Calculated properties

| Formula | Symmetry | Case | experimental value | Method | Result |
|---|---|---|---|---|---|
| F3LiPb | Cmcm, orthorhombic | - | - | r2SCAN+rVV10 | crystallographic density Dx 7.13 g/cm³; formation energy ΔEcp relative to the most competing phases 82 meV/atom; cohesive energy 4.23 eV per atom |
| CuMgNi3O5 | C2/m | - | - | r2SCAN+rVV10 | crystallographic density Dx 6.23 g/cm³; cohesive energy 4.96 eV per atom |
| InLiPbYb | Pmmm, orthorhombic | without spin polarization | - | DFT-r2SCAN | crystallographic density Dx 8.43 g/cm³; cohesive energy 2.68 eV per atom; Fermi-level density of states 0.36 per eV per atom |
| GeI3Li | P3m1, trigonal | - | - | r2SCAN+rVV10 | crystallographic density Dx 4.46 g/cm³; formation energy ΔEcp relative to the most competing phases 48 meV/atom; cohesive energy 2.69 eV per atom |
| ClFO3Si2 | Pmn21, orthorhombic | - | - | r2SCAN+rVV10 | crystallographic density Dx 2.49 g/cm³; formation energy ΔEcp relative to the most competing phases 4 meV/atom; cohesive energy 5.75 eV per atom |
| InKLi | I-42m, tetragonal | - | - | DFT-r2SCAN | crystallographic density Dx 2.87 g/cm³; formation energy ΔEcp relative to the most competing phases 55 meV/atom; cohesive energy 1.82 eV per atom |
| Ba2O6RuSc | I4/mmm, tetragonal | - | - | DFT-r2SCAN | crystallographic density Dx 6.36 g/cm³; formation energy ΔEcp relative to the most competing phases 9 meV/atom; cohesive energy 5.90 eV per atom |
| Ag2F5KNa2 | R3m, rhombohedral | - | - | r2SCAN+U | crystallographic density Dx 4.63 g/cm³ |
| As2Li3Ni | Pn-3m, cubic | - | - | DFT-PBE | crystallographic density Dx 3.95 g/cm³; formation energy ΔEcp relative to the most competing phases 213 meV/atom; cohesive energy 2.96 eV per atom; Fermi-level density of states 0.56 per eV per atom |
| Co2CrO6Ta | R3, rhombohedral | - | - | r2SCAN+U | crystallographic density Dx 7.06 g/cm³; formation energy ΔEcp relative to the most competing phases 42 meV/atom |
| BiAuBr6 | P42/m | - | - | r2SCAN+rVV10 | crystallographic density Dx 5.95 g/cm³; formation energy ΔEcp relative to the most competing phases 61 meV/atom; cohesive energy 2.35 eV per atom |
| Fe3KO7Si | Cm, monoclinic | - | - | DFT-r2SCAN | crystallographic density Dx 3.52 g/cm³; cohesive energy 5.21 eV per atom |
| NaSr5Sn2Bi | Imm2 | - | - | DFT-PBE | crystallographic density Dx 3.95 g/cm³; formation energy ΔEcp relative to the most competing phases 49 meV/atom; cohesive energy 2.62 eV per atom |
| Na3Pt | P63/mcm, hexagonal | - | - | DFT-PBE | crystallographic density Dx 3.55 g/cm³; formation energy ΔEcp relative to the most competing phases 113 meV/atom; cohesive energy 2.22 eV per atom; Fermi-level density of states 0.62 per eV per atom |
| BMn2 | I4/mcm, tetragonal | without spin polarization | BMn2 (CuAl2 type, I4/mcm): density 7.19 g/cm³ (X-ray density, X-ray diffraction) | DFT-PBE | crystallographic density Dx 7.63 g/cm³; cohesive energy 5.07 eV per atom; Fermi-level density of states 0.77 per eV per atom |
| NaTl2LaF6 | C2/c | - | - | r2SCAN+rVV10 | crystallographic density Dx 6.44 g/cm³; cohesive energy 4.62 eV per atom |
| Au2CsP | P4/nmm, tetragonal | - | - | r2SCAN+rVV10 | crystallographic density Dx 8.15 g/cm³; cohesive energy 3.42 eV per atom |
| vacancy-ordered double perovskite Cl6Cs2Ti | - | - | density 3.28 g/cm³ (298 K) | DFT-PBE | crystallographic density Dx 2.94 g/cm³; formation energy ΔEcp relative to the most competing phases -87 meV/atom; cohesive energy 3.60 eV per atom |
| C3Re2Th | Cmmm, orthorhombic | - | - | DFT-r2SCAN | crystallographic density Dx 12.50 g/cm³; formation energy ΔEcp relative to the most competing phases 457 meV/atom; cohesive energy 7.11 eV per atom; Fermi-level density of states 0.41 per eV per atom |
| Cl6FeZr | P312, trigonal | - | - | r2SCAN+U | crystallographic density Dx 2.76 g/cm³; formation energy ΔEcp relative to the most competing phases -4 meV/atom |
| BBeNb | P63/mmc, hexagonal | - | - | DFT-PBE | crystallographic density Dx 6.18 g/cm³; formation energy ΔEcp relative to the most competing phases 9 meV/atom; cohesive energy 6.32 eV per atom; Fermi-level density of states 0.13 per eV per atom |
| CoO3Si | R-3, rhombohedral | - | CoO3Si (orthopyroxene, Pbca): density 4.222 g/cm³ | r2SCAN+U | crystallographic density Dx 4.99 g/cm³; formation energy ΔEcp relative to the most competing phases 90 meV/atom |
| Cl3CrCs | C2/c, monoclinic | - | - | r2SCAN+U+rVV10 | crystallographic density Dx 3.53 g/cm³; formation energy ΔEcp relative to the most competing phases -31 meV/atom |
| SnMo4O6 | P4/mbm | - | - | DFT-r2SCAN | crystallographic density Dx 7.59 g/cm³; formation energy ΔEcp relative to the most competing phases 4 meV/atom; cohesive energy 5.62 eV per atom; Fermi-level density of states 0.28 per eV per atom |
| BiMgNa | Cmc21, orthorhombic | - | - | DFT-r2SCAN | crystallographic density Dx 5.09 g/cm³; formation energy ΔEcp relative to the most competing phases 44 meV/atom; cohesive energy 2.18 eV per atom |
| YH2Cl | R-3m | - | - | r2SCAN+rVV10 | crystallographic density Dx 3.65 g/cm³; formation energy ΔEcp relative to the most competing phases -19 meV/atom; cohesive energy 4.03 eV per atom |
| CaNi2Si | P63/mmc | - | - | DFT-r2SCAN | crystallographic density Dx 4.61 g/cm³; cohesive energy 4.56 eV per atom; Fermi-level density of states 0.54 per eV per atom |
| CdRhSm2 | Fm-3m, cubic | - | - | DFT-PBE | crystallographic density Dx 8.82 g/cm³; Fermi-level density of states 0.72 per eV per atom |
| F6LiTiV | C2/c, monoclinic | - | - | DFT-r2SCAN | crystallographic density Dx 3.62 g/cm³; formation energy ΔEcp relative to the most competing phases 1 meV/atom; cohesive energy 5.14 eV per atom |
| Ir5Os4Pt3Ta4 | P-42m, tetragonal | - | - | DFT-PBE | crystallographic density Dx 20.65 g/cm³; cohesive energy 7.99 eV per atom; Fermi-level density of states 0.47 per eV per atom |
| Nb2Zn3Zr3 | P63/mcm, hexagonal | - | - | DFT-PBE | crystallographic density Dx 7.33 g/cm³; formation energy ΔEcp relative to the most competing phases 54 meV/atom; cohesive energy 4.65 eV per atom; Fermi-level density of states 0.75 per eV per atom |
| Br2Cl3Li3Mn | Pm, monoclinic | - | - | r2SCAN+U | crystallographic density Dx 2.71 g/cm³; formation energy ΔEcp relative to the most competing phases 33 meV/atom |